Simulation summary

At the r2SCAN+U level, Tl2CrBr4 (Cmce) shows a calculated band-gap energy of 1.1 eV.
According to r2SCANh, Zn2GaPN4 (I-4) has a net spin moment of 0.0 μB/atom.
At the r²SCAN level, YMnIn (Cmcm, No. 63) shows a mass density of 6.33 g/cm3, a decomposition energy (negative if stable) of 37 meV atom⁻¹, an energy of cohesion of 3.63 eV atom⁻¹ and a density of states at the Fermi level of 0.69 per eV per atom.
At the HSE06 level, CaTh₂I₆ (P3̄m1, No. 164) shows a calculated minimum direct band gap of 1.31 eV.